1. orthorhombic Si3GeSn2 (space group Imm2, orthorhombic), (100) facet, H-terminated 6.2 Å slab: GGA-PBE γ (relative to bulk and molecular H2) 0.230 J/m^2
2. BaZnAsF (space group P4/nmm): mBJ calculated widest DOS gap near the Fermi level E_F 1.252 eV, calculated highest occupied to lowest unoccupied eigenvalue gap 1.252 eV
3. tetrataenite (NiFe), (110) facet, thickness t = 8.9 Å: GGA-PBE average DOS within approximately ±0.2 eV of the Fermi level 0.884 states/eV per atom, spin polarization near the Fermi level -66.84 %, maximum local spin moment 2.948 Bohr magnetons
4. tetragonal LaBi2O4Br (space group P4/mmm, tetragonal), substitutional tin on the bismuth site (Sn_Bi), x_Sn = 25%: GGA-PBE calculated highest occupied to lowest unoccupied eigenvalue gap 0.000 eV
5. monoclinic Ga6NP2As3 (space group Cm, monoclinic): LDA calculated bandgap energy 0.00 eV
6. cubic ZrCo2 (space group Fd-3m, cubic), substitutional scandium on the zirconium site (Sc_Zr), substituted fraction x = 1/8: PET-OMAD-S (machine-learned potential) ΔE_sub -0.07 eV
7. Fe2InSb (space group P-6m2): MACE-MPA-0 (machine-learned potential) Hill shear modulus 42.19 GPa, E_Hill 109.1 GPa, c11 162.0 GPa, c12 85.57 GPa, c13 40.32 GPa, c33 145.2 GPa
8. orthorhombic TaW2 (space group Fmmm, orthorhombic): GGA-PBE cell volume per atom 16.6 Å³/atom
9. monoclinic CuAl3 (space group C2/m, monoclinic), neutral copper vacancy (V_Cu), 48-atom cell, Cu-rich growth conditions: r²SCAN formation energy 0.93 eV
10. monoclinic HfTaSi4 (space group C2/m, monoclinic): LAK average DOS within approximately ±0.4 eV of the Fermi level 0.353 states/eV per atom
11. monoclinic CoPdPtNi (space group Pm, monoclinic): GGA-PBEsol cell volume per atom 12.8 Å³/atom
12. orthorhombic LaNdZr2O7 (space group Imma, orthorhombic): GGA-PBEsol maximum local spin moment 2.830 Bohr magnetons, mixing enthalpy with respect to Fd-3m Nd2Zr2O7 and Fd-3m La2Zr2O7 1.519 meV atom⁻¹